When a neutral vacancy on the Pt sublattice (next to 8 Al, 1 Ni and 5 Pt) in IrPt2Ni3Al6 in No. 99 (48-atom cell) is calculated with HSE06 hybrid DFT (remark: doubtful: a reported test of magnetic order or of stability may not show what is said of it), the mean density of states in a window of roughly ±0.4 eV centred on EF is 0.269 states/eV per atom.
When a neutral vacancy on the Al sublattice in Sc4AgZn2Al in No. 166 (32-atom cell) is calculated with optB88-vdW, the mean density of states in a window of roughly ±0.4 eV centred on EF is 0.952 states/eV per atom.
We ran HSEsol on a neutral vacancy on the Se sublattice in ScZrPSe in No. 160 (52-atom cell) and found that its mean density of states in a window of roughly ±0.4 eV centred on EF is 0.291 states/eV per atom.
When CaF2-type cobalt disilicide is calculated with OFR2, the mean density of states in a window of roughly ±0.4 eV centred on EF is 0.372 states/eV per atom.
We ran r²SCAN+D3(BJ)-ATM on an Ag-on-Au substitution in Zr2AuAl2 in No. 12 (1 in 6) and found that its mean density of states in a window of roughly ±0.4 eV centred on EF is 0.558 states/eV per atom.
When Sc6BiO12 in No. 148 is calculated with HSE06 hybrid DFT, the mean density of states in a window of roughly ±0.4 eV centred on EF is 0.430 states/eV per atom.
We ran HSE12s on a neutral Rh-on-Ir antisite in Ir2RhPt in P4/mmm (32-atom cell) and found that its mean density of states in a window of roughly ±0.4 eV centred on EF is 1.004 states/eV per atom.
We ran r²SCAN+SOC on the neutral Ar interstitial in MgZr2Al in No. 123 (36-atom cell) and found that its mean density of states in a window of roughly ±0.4 eV centred on EF is 0.704 states/eV per atom.
We ran WC on PtAu15 in No. 187 and found that its mean density of states in a window of roughly ±0.4 eV centred on EF is 0.327 states/eV per atom.
When Ti substituting for V in C15 TaV2 in Fd-3m (1 in 16) is calculated with DFT (PBEsol), the mean density of states in a window of roughly ±0.4 eV centred on EF is 1.323 states/eV per atom.
When Mn2ClI5 in Amm2 is calculated with rev-vdW-DF2, the mean density of states in a window of roughly ±0.4 eV centred on EF is 0.625 states/eV per atom, the spin polarization P close to the Fermi level is 72.05 % and the largest local spin magnetic moment μ_spin is 3.718 μB.
When InGa6P2N2Sb3 in Cm is calculated with r2SCAN meta-GGA, the mean density of states in a window of roughly ±0.4 eV centred on EF is 0.103 states/eV per atom.
We ran DFT (PBEsol) on SnNb2MoS8 in P3m1 and found that its mean density of states in a window of roughly ±0.4 eV centred on EF is 0.416 states/eV per atom and its largest local spin magnetic moment μ_spin is 0.000 μB.
We ran HSEsol on a neutral Ge-on-Ga antisite in Rh5Ga2Ge in Pbam (32-atom cell) and found that its mean density of states in a window of roughly ±0.4 eV centred on EF is 0.377 states/eV per atom.
We ran HSE06 hybrid DFT on the neutral F interstitial in CaCuO2 in No. 123 (32-atom cell) and found that its mean density of states in a window of roughly ±0.4 eV centred on EF is 0.155 states/eV per atom.
We ran TM on SrMgAl4 in No. 164 (remark: doubtful) and found that its mean density of states in a window of roughly ±0.4 eV centred on EF is 0.500 states/eV per atom.